With HSE, we obtain for the (101) Co4Zn surface (I4/m, tetragonal) (8.9 Å film) (remark: doubtful: the cells may be in different spin or electronic states, so their differences needn't come from the stated change) a total magnetic moment per atom of 1.5 μB per atom.
Calculations on the (001) LaCrS3 surface (Pnma, orthorhombic) (6.5 Å film) with optB88-vdW yield a total magnetic moment per atom of 0.6 μB per atom.
Calculations on K2RuCl4Br2 (I4/mmm, tetragonal) with GGA-PBEsol yield a total magnetic moment per atom of 0.2 μB per atom.
With v2-sregTM, we obtain for the (001) V2Ni3 surface (Cmcm, orthorhombic) (8.2 Å film) (remark: doubtful) a total magnetic moment per atom of 0.3 μB per atom.
With r²SCAN, we obtain for the (001) MnCo4Ge6 surface (I-42m, tetragonal) (12.8 Å film) a total magnetic moment per atom of 0.5 μB per atom.
Calculations on a freestanding sheet of ErSCl (Pmmn, orthorhombic) (1 layer) with HSE06+D3(BJ) yield a total magnetic moment per atom of 1.0 μB per atom.
Calculations on the (11-20) Co surface (P6/mmm, hexagonal) (9.7 Å film) with r²SCAN yield a total magnetic moment per atom of 1.8 μB per atom.
With r²SCAN, we obtain for the (100) surface of PtNi2Cu5 (I4/mmm) (5.4 Å film) a total magnetic moment per atom of 0.1 μB per atom.
With mBEEF, we obtain for the (11-20) RbCrSe2 surface (R-3m, rhombohedral) (3.8 Å film) a total magnetic moment per atom of 0.8 μB per atom.
Calculations on Tl2MnSnBr6 (R-3, rhombohedral) with DFT-LDA yield a total magnetic moment per atom of 0.5 μB per atom.
With GGA-PBEsol, we obtain for FeCoNi6 (Fm-3m, cubic) a total magnetic moment per atom of 1.0 μB per atom.
Calculations on the (100) Fe2ZrSi2 surface (I4/mmm, tetragonal) (3.8 Å film) with GGA-PBEsol yield a total magnetic moment per atom of 0.5 μB per atom.
With GGA-PBEsol, we obtain for melilite-type Be2Pr2GeO7 (remark: not the ground state) a total magnetic moment per atom of 0.3 μB per atom.
With GGA-PBEsol, we obtain for the (101) Ti2TaCo3 surface (P4/mmm, tetragonal) (11.0 Å film) a total magnetic moment per atom of 0.1 μB per atom.
With r²SCAN, we obtain for the (110) CoPtNi3 surface (I4mm, tetragonal) (3.6 Å film) a total magnetic moment per atom of 1.0 μB per atom.
Calculations on the (010) Cr2Ag2SbS6 surface (C2/m, monoclinic) (10.7 Å film) with PBEsol+U+SOC yield a total magnetic moment per atom of 0.5 μB per atom.
With GGA-PBEsol, we obtain for TbCo2B2 (I4/mmm, tetragonal) (remark: not the ground state) a total magnetic moment per atom of 1.2 μB per atom.
Calculations on TaTiVSnS8 (P2/m, monoclinic) with DFT-LDA yield a total magnetic moment per atom of 0.1 μB per atom.
Calculations on LiFeCl4 (I-4, tetragonal) with HSE yield a total magnetic moment per atom of 0.8 μB per atom.
Calculations on AgMnO2 (C2/m) with r²SCAN+rVV10 (remark: not the ground state) yield a total magnetic moment per atom of 1.0 μB per atom.
With DFT-LDA, we obtain for Y2Co2Ga (P4/mbm, tetragonal) a total magnetic moment per atom of 0.1 μB per atom.
Calculations on a (110)-oriented film of TiCo2Si (about 8 Å thick, with Ni for the outermost Co) with HSE (remark: doubtful) yield a total magnetic moment per atom of 0.3 μB per atom.
Calculations on Mn3PtNi4 (Cmmm, orthorhombic) with WC yield a total magnetic moment per atom of 1.6 μB per atom.
With WC, we obtain for MnZn2N3 (Cmc21, orthorhombic) (remark: not the ground state) a total magnetic moment per atom of 0.3 μB per atom.
Calculations on Fe2Si (P-62m) with GGA-PBEsol yield a total magnetic moment per atom of 1.3 μB per atom.
With LDA+SOC, we obtain for the (001) CrIr4 surface (I4/m, tetragonal) (3.8 Å film) (remark: doubtful) a total magnetic moment per atom of 0.5 μB per atom.
Calculations on a freestanding sheet of PuOI (P4/nmm, tetragonal) (2 layers) with LDA+U yield a total magnetic moment per atom of 1.7 μB per atom.
With GGA-PBEsol, we obtain for Ta2Co3Ru (R-3m, rhombohedral) (remark: doubtful) a total magnetic moment per atom of 0.1 μB per atom.
With r²SCAN, we obtain for PtNi2Ag3O6 (C2/m) a total magnetic moment per atom of 0.2 μB per atom.
With r²SCAN+rVV10, we obtain for the (11-20) Mn2SnF6 surface (P-31m, trigonal) (5.5 Å film) a total magnetic moment per atom of 1.1 μB per atom.
With r²SCAN, we obtain for the (110) L21 ErCu2In surface (4.6 Å film) a total magnetic moment per atom of 0.7 μB per atom.
With HSE12s, we obtain for PtCo3Al4 (Im-3m, cubic) a total magnetic moment per atom of 0.5 μB per atom.